Formula	Symmetry	Case	Functional	Remark	Result
CaHfSiO5	C2/c	B-on-Si substitution, 1 in 4	MGGAC	-	net spin magnetization integrated over the cell 1.001 μ_B; max. atomic spin moment m_s 0.669 μ_B
TiCr2	Fd-3m	Ag-on-Ti substitution, 1 in 8	PBEsol	-	ΔE_sub 2.28 eV
hexagonal WSi2	P6222	As substituting for W, 1 in 9	LDA	-	computed occupied-unoccupied gap 0.000 eV
In2Al6P5As3	P3m1	neutral In vacancy (next to 4 P), 64-atom cell	PBEsol+SOC	doubtful: the moment doesn't fit the electron count, so bands are partly filled on this k-mesh	net spin magnetization integrated over the cell 0.784 μ_B; max. atomic spin moment m_s 0.233 μ_B; largest absolute orbital contribution to an atom's magnetic moment 0.001 μ_B